Calculated properties

Formula & Case & Functional & Nearest-neighbor Cu-O distance (charge state -2) [angstrom] & Copper displacement from the lattice site in the -2 charge state [angstrom] & Nearest-neighbor Cu-O distance (charge state -3) [angstrom] & Copper displacement from the lattice site in the -3 charge state [angstrom] \\
\hline
zircon-type HfSiO$_4$ & Cu$_{\mathrm{Si}}$ center & HSE & 1.84 & 0.04 & 1.88 & 0.06 \\